Simulation summary

According to r²SCAN+D4, the (110) surface of ZnSiSb2 (I-42d) (12.8 Å film) has an ionization energy of 4.84 eV.